Calculated properties

Crystal & Space group & Case & Functional & Remark & Result \\
\hline
CaTlSeBr & R3m & - & DFT (r2SCAN) & - & hole effective mass (harmonic mean over directions) 0.553 mₑ \\
LuLaN$_2$ & R$\bar{3}$m & - & DFT (r2SCAN) & - & hole effective mass (harmonic mean over directions) 0.457 mₑ \\
Ca$_2$LaBiO$_6$ & R$\bar{3}$ & - & DFT (r2SCAN) & doubtful & hole effective mass (harmonic mean over directions) 2.791 mₑ \\
Tl4I3Cl & Cm & - & r2SCAN+rVV10 & doubtful & hole effective mass (harmonic mean over directions) 1.001 mₑ \\
SrSiTeO6 & P-6c2 & - & DFT (LDA) & - & hole effective mass (harmonic mean over directions) 2.388 mₑ \\
In$_2$AlGaSe$_4$ & P1 & - & r2SCAN+D4 & - & hole effective mass (harmonic mean over directions) 0.508 mₑ \\
β-strontium cyanamide & - & pressurized to 2 GPa & DFT (LDA) & - & hole effective mass (harmonic mean over directions) 0.836 mₑ \\
GaB$_2$As$_2$Sb & P3m1 & - & DFT (LDA) & - & hole effective mass (harmonic mean over directions) 0.186 mₑ \\
AlIn$_2$GaO$_4$F$_4$ & Cm & - & DFT-PBEsol & doubtful & hole effective mass (harmonic mean over directions) 5.427 mₑ \\
La$_4$Te$_3$SeCl$_4$ & Fmm2 & - & DFT (r2SCAN) & - & hole effective mass (harmonic mean over directions) 0.462 mₑ \\
Cs$_3$KAg$_2$P$_2$ & Pm & - & r2SCAN+D3(BJ)-ATM & - & hole effective mass (harmonic mean over directions) 1.702 mₑ \\
HfZr$_2$Ru$_3$Fe$_3$Si$_3$ & Imm2 & - & HISS & - & hole effective mass (harmonic mean over directions) 0.286 mₑ; polycrystalline shear modulus in the Voigt-Reuss-Hill approximation 145.5 GPa; modulus of elasticity (Hill average) 363.1 GPa; largest normal-mode wavenumber at the simulation cell's Brillouin-zone center 363.4 cm^-1; mixing enthalpy with respect to F$\bar{4}$3m ZrRuFeSi and F$\bar{4}$3m HfRuFeSi -0.105 meV/atom; Poisson's ratio ν$_H$ in the Hill approximation 0.248 \\
K$_3$Tl$_2$InO$_6$ & C2/m & - & DFT (r2SCAN) & doubtful & hole effective mass (harmonic mean over directions) 1.781 mₑ \\
B$_4$N$_3$P & Pm & - & DFT-PBEsol & - & hole effective mass (harmonic mean over directions) 0.294 mₑ; polycrystalline shear modulus in the Voigt-Reuss-Hill approximation 262.5 GPa; modulus of elasticity (Hill average) 603.2 GPa; Poisson's ratio ν$_H$ in the Hill approximation 0.149; H$_V$ (empirical estimate) 39.63 GPa \\
CsNaLiLaI$_6$ & R3 & - & WC & doubtful & hole effective mass (harmonic mean over directions) 1.298 mₑ \\
KNaYScSe$_4$ & P2/m & - & SOGGA & - & hole effective mass (harmonic mean over directions) 0.383 mₑ \\
SrCaGe$_2$TeS$_3$ & Pm & - & DFT (r2SCAN) & - & hole effective mass (harmonic mean over directions) 1.126 mₑ \\
Ti2Sn3S10 & P-3m1 & - & optB88-vdW & - & hole effective mass (harmonic mean over directions) 1.129 mₑ \\
YAgS2 & P-421m & - & DFT (r2SCAN) & - & hole effective mass (harmonic mean over directions) 0.675 mₑ \\
AgCdIrH$_6$ & F$\bar{4}$3m & - & revTPSS & - & hole effective mass (harmonic mean over directions) 1.121 mₑ \\
YIn2ScO6 & P1 & - & DFT (r2SCAN) & doubtful & hole effective mass (harmonic mean over directions) 3.391 mₑ \\
BeMg$_3$TeS$_3$ & R3m & - & DFT (r2SCAN) & - & hole effective mass (harmonic mean over directions) 0.734 mₑ \\
Cu$_2$CdSiSe$_2$Te$_2$ & C2 & - & DFT-PBEsol & - & hole effective mass (harmonic mean over directions) 0.131 mₑ; polycrystalline shear modulus in the Voigt-Reuss-Hill approximation 24.14 GPa; modulus of elasticity (Hill average) 64.13 GPa; largest normal-mode wavenumber at the simulation cell's Brillouin-zone center 378.1 cm^-1; Poisson's ratio ν$_H$ in the Hill approximation 0.329; polycrystalline longitudinal elastic wave velocity v$_l$ 4.046 km s⁻¹ \\
Sb2OSeS & P1, #1 & - & DFT (r2SCAN) & doubtful & hole effective mass (harmonic mean over directions) 0.691 mₑ \\
BaAs2O4 & R-3m & - & r2SCAN+D4 & - & hole effective mass (harmonic mean over directions) 0.932 mₑ \\
HfGeO4 & Cmmm & - & mBJ & - & hole effective mass (harmonic mean over directions) 1.944 mₑ \\
GaSbO$_4$ (gallium antimonate) & P2/c & - & AK13 & doubtful & hole effective mass (harmonic mean over directions) 6.893 mₑ \\
RbBaHgBi & F$\bar{4}$3m & - & DFT-PBEsol & - & hole effective mass (harmonic mean over directions) 0.374 mₑ; polycrystalline shear modulus in the Voigt-Reuss-Hill approximation 14.10 GPa; modulus of elasticity (Hill average) 35.15 GPa; c$_{11}$ 37.19 GPa; c$_{12}$ 16.02 GPa \\
In$_3$Al$_2$P$_4$As & R3m & - & r2SCAN+D4 & - & hole effective mass (harmonic mean over directions) 0.260 mₑ \\
Mg$_2$ZnCdSe$_4$ & Cm & - & hybrid DFT (HSE06) & - & hole effective mass (harmonic mean over directions) 0.466 mₑ; polycrystalline shear modulus in the Voigt-Reuss-Hill approximation 19.17 GPa; modulus of elasticity (Hill average) 51.19 GPa; largest normal-mode wavenumber at the simulation cell's Brillouin-zone center 295.0 cm^-1; mixing enthalpy with respect to Cm MgCdSe$_2$ and Cm MgZnSe$_2$ 5.693 meV/atom; Poisson's ratio ν$_H$ in the Hill approximation 0.335 \\
KPO$_3$ (potassium metaphosphate) & R3m & - & DFT (LDA) & - & hole effective mass (harmonic mean over directions) 2.338 mₑ \\
Au$_2$Al$_2$Se$_3$Te & C2 & - & DFT-PBEsol & doubtful & hole effective mass (harmonic mean over directions) 0.591 mₑ \\